We ran DD-PBE0 on HSE06 geometries on La on Al's site next to Mg on Al's site in alpha-Al2O3 in R-3c (charge 0, spin 1/2, about C1 symmetry, nucleus: Mg with 6 O at 1.89 to 2.27 Å, part of the defect, 2.27 Å from the atom with the most spin) (remark: the isotropic part lacks core polarization) and found that its isotropic part of the ²⁵Mg hyperfine tensor is 3.36 MHz and its anisotropic ²⁵Mg hyperfine coupling constant b (A∥ = a + 2b) is 0.12 MHz.
When a vacancy on the magnesium sublattice neighboring substitutional fluorine on the oxygen site in rock-salt MgO (charge 0, spin 1/2, about C4v symmetry, nucleus: Mg with 6 O at 2.01 to 2.23 Å, 2.23 Å from the atom with the most spin) is calculated with PBEsol on HSE06 geometries (remark: HSE06, which gave the structure, may spread the hole too far; the isotropic part lacks core polarization), the isotropic part of the ²⁵Mg hyperfine tensor is 2.75 MHz and the anisotropic ²⁵Mg hyperfine coupling constant b (A∥ = a + 2b) is -0.50 MHz.
We ran DD-PBE0 on HSE06 geometries on substitutional vanadium on the silicon site neighboring substitutional magnesium on the silicon site in 4H-SiC in P63mc, #186 (4H polytype, charge -2, spin 1/2, on the quasi-cubic site of Si and the quasi-cubic site of Si, about C1 symmetry, nucleus: Mg with 4 C at 2.08 to 2.11 Å, part of the defect, 3.04 Å from the atom with the most spin) (remark: the isotropic part lacks core polarization) and found that its isotropic part of the ²⁵Mg hyperfine tensor is 0.90 MHz and its anisotropic ²⁵Mg hyperfine coupling constant b (A∥ = a + 2b) is 0.25 MHz.
We ran r2SCAN on HSE06 geometries on substitutional zinc on the gallium site neighboring substitutional magnesium on the gallium site in wurtzite GaN (charge -1, spin 1/2, about C1 symmetry, nucleus: Mg with 4 N at 2.01 to 2.10 Å, part of the defect, 2.1 Å from the atom with the most spin) (remark: the isotropic part lacks core polarization) and found that its isotropic part of the ²⁵Mg hyperfine tensor is 2.80 MHz and its anisotropic ²⁵Mg hyperfine coupling constant b (A∥ = a + 2b) is -0.96 MHz.
When substitutional magnesium on the gallium site neighboring substitutional iron on the gallium site in β-Ga2O3 (charge 0, spin 2, on the Ga site with 6 O at a mean 2.00 Å and the Ga site with 6 O at a mean 2.00 Å, about C1 symmetry, nucleus: Mg with 6 O at 1.99 to 2.16 Å, part of the defect, 3.05 Å from the atom with the most spin) is calculated with PBEsol on HSE06 geometries (remark: the isotropic part lacks core polarization), the isotropic part of the ²⁵Mg hyperfine tensor is -0.71 MHz and the anisotropic ²⁵Mg hyperfine coupling constant b (A∥ = a + 2b) is -0.22 MHz.
We ran PBEsol on HSE06 geometries on a substitutional oxygen atom neighboring a substitutional magnesium atom in cubic diamond (C) (charge -1, spin 1/2, about Cs symmetry, nucleus: Mg with 1 O at 1.75 Å and 10 C at 1.84 to 2.56 Å, part of the defect, 2.55 Å from the atom with the most spin) (remark: the isotropic part lacks core polarization) and found that its isotropic part of the ²⁵Mg hyperfine tensor is 0.47 MHz and its anisotropic ²⁵Mg hyperfine coupling constant b (A∥ = a + 2b) is -0.38 MHz.
We ran r2SCAN on HSE06 geometries on Mg on Si's site next to S on O's site in alpha-quartz SiO2 in P3221 (charge +1, spin 1/2, about C1 symmetry, nucleus: Mg with 4 O at 1.84 to 2.16 Å, part of the defect, 3.45 Å from the atom with the most spin) (remark: this charge is never the stable one; the isotropic part lacks core polarization) and found that its isotropic part of the ²⁵Mg hyperfine tensor is 0.71 MHz and its anisotropic ²⁵Mg hyperfine coupling constant b (A∥ = a + 2b) is -0.11 MHz.